crystal & system & functional & remark & result \\
\hline
thermal ALD of TiSi2 on Si-terminated C49-TiSi2(021) (axes a < c < b) from Ti(N(CH3)2)2Cl2, then SiH3N(CH3)2 & doses: 10 Pa for 2 s then 100 Pa for 10 s, with 5 s purges & a mean-field microkinetic model on optB88-vdW//rev-vdW-DF2 (worse than guessing on published processes) & this model missed its lab check; growth from the precursor alone may be false; the model has no sink for the precursor's carbon, so any that stays limits growth; no growth of TiSi2, with solid SiC favoured; that may be false, as this functional puts deposition too far uphill; the precursor alone deposits more if its residues can form a compound; not yet steady & net Si atom uptake per ALD cycle at 400 °C 0.17 atoms/nm²; net Ti atom uptake per ALD cycle at 400 °C 0.084 atoms/nm² \\
TaSi2-on-TaSi2(10-12) thermal ALD (Si-terminated starting surface, TaCl5 pulse, then Si2Cl6 pulse, then H2 pulse) & doses: 10 Pa for 2 s then 100 Pa for 10 s then 100 Pa for 10 s, with 5 s purges & a mean-field microkinetic model on optB88-vdW//rev-vdW-DF2 (worse than guessing on published processes) & this model missed its lab check; some by-products' volatility is assumed; no growth of TaSi2; that may be false, as this functional puts deposition too far uphill & net Si atom uptake per ALD cycle at 100 °C -0.0076 atoms/nm² \\
thermal ALD of Ti5Si3 with an Ti[CH3CH(CH3)O]4 half-cycle followed by a SiH3Cl half-cycle on Si/Ti-terminated Ti5Si3(0001) & doses: 10 Pa for 2 s then 100 Pa for 10 s, with 5 s purges & a mean-field microkinetic model on optB88-vdW//rev-vdW-DF2 (worse than guessing on published processes) & this model missed its lab check; the model has no sink for the precursor's carbon, so any that stays limits growth; no growth of Ti5Si3, with solid TiO favoured; that may be false, as this functional puts deposition too far uphill & net Si atom uptake per ALD cycle at 100 °C 0.0058 atoms/nm²; net Ti atom uptake per ALD cycle at 100 °C 0.00 atoms/nm² \\
thermal ALD of ZrSi2 on Si-terminated ZrSi2(021) (axes c < a < b) from ZrCp2Cl2, then SiCl4, then H2 & doses: 10 Pa for 2 s then 100 Pa for 10 s then 100 Pa for 10 s, with 5 s purges & a mean-field microkinetic model on r2SCAN+rVV10//rev-vdW-DF2 (worse than guessing on published processes) & this model missed its lab check; the model has no sink for the precursor's carbon, so any that stays limits growth; no growth of ZrSi2, with solid SiC favoured; that may be false, as this functional puts deposition too far uphill & net Si atom uptake per ALD cycle at 100 °C 0.00 atoms/nm²; net Zr atom uptake per ALD cycle at 100 °C 0.00 atoms/nm²; net Si atom uptake per ALD cycle at 200 °C 0.00 atoms/nm²; net Zr atom uptake per ALD cycle at 200 °C 0.00 atoms/nm²; net Si atom uptake per ALD cycle at 300 °C 0.00 atoms/nm²; net Zr atom uptake per ALD cycle at 300 °C 0.00 atoms/nm² \\